Computed values

We ran PBEsol on the (010) face of MnP-type PtSi (5.4 Å slab) and found that its surface energy is 1.70 J/m^2.
We ran MACE-MPA-0 (machine-learned potential) on the P(Te) defect in ordered SnS1.5Te0.5 in R-3m (1 out of 4) and found that its energy of substitution is 1.02 eV.
We ran PBE on the (11-20) face of MgPbSeTe in R3m (4.3 Å slab) and found that its surface energy is 0.16 J/m^2.
We ran PBE+D3(BJ) on the (11-20) face of In3Ga2P3As2 in R3m (8.2 Å slab) (remark: doubtful: it includes the strain energy of another functional's geometry) and found that its surface energy is 0.73 J/m^2.
When a neutral Zr vacancy (8-fold site) in HfZr2TiO8 in I-4 (24-atom cell) is calculated with HSE03 (remark: doubtful: the moment doesn't fit the electron count, so bands are partly filled on this k-mesh), the computed largest energy gap near the Fermi level is 3.113 eV, the computed energy gap between occupied and unoccupied states is 0.000 eV, the M_tot per cell is 3 μ_B and the highest spin magnetic moment among all atomic sites is 0.516 μ_B.
When BAlNP in Pmc21 is calculated with HSE06@PBE, the computed band gap is 1.58 eV.
We ran WC on the Bi(Te) defect in ordered GeTe0.25Se0.75 in R3m (1 out of 4) (remark: doubtful: it includes the strain energy of another functional's geometry) and found that its energy of substitution is 1.07 eV.
We ran PET-OMat-S (machine-learned potential) on the (11-20) surface of PtSeTe in P3m1 (7.8 Å film) and found that its surface energy is 0.79 J/m^2.